We ran r2SCAN+rVV10 on polar o-ZrO2 with 3.12% of the cations replaced by Zn and 1.56% of the O sites left vacant as compensation (one Zr31ZnO63 quasi-random supercell as a single-domain (111) film, equibiaxial strain of -2%, Voigt axes set with 1 on the long axis and 3 on the polarization vector counted from the fluorite structure) (remark: not checked against measurements) and found that its C44 is 83 GPa, its C55 is 87 GPa and its C66 is 122 GPa. We ran ωB97M-V/C-PCM//B3LYP-D4 on the aqueous cleavage of the Si-C bond of SiF3-CH3 (a cluster model of a low-k organosilicate) by acid hydrolysis with H3O⁺ (no further explicit waters, etchant at 1 mol/L, direct path with no adduct) (remark: this method missed its lab check; with so few waters the separated reactants lie too high, so the etchant seems too reactive) and found that its Gibbs free energy barrier at 25 °C (largest rise from the reactants or any preceding minimum) is 178.9 kJ mol⁻¹ and its per-bond log10 TST rate (rate in s⁻¹) for 1 M etchant at T = 25 °C is -18.5. When one F atom replacing one O atom in a-InGaZnO4 (O site originally coordinated by Zn (1.91 Å) and three In (2.09, 2.18 and 2.27 Å)) is calculated with DD-PBE0 (remark: a learned potential made the glass; not checked against measurements; one site in one model), the (+/-) transition level below the conduction band is -0.04 eV. We ran r2SCAN meta-GGA on LaCuSi (P63/mmc) (r2SCAN structure) and found that its G/A (ballistic) across (0001) is 0.116 ×10¹⁵ S/m², its G/A (ballistic) across (10-10) is 0.216 ×10¹⁵ S/m², its G/A (ballistic) across (11-20) is 0.217 ×10¹⁵ S/m² and its G/A (ballistic) across (10-11) is 0.208 ×10¹⁵ S/m².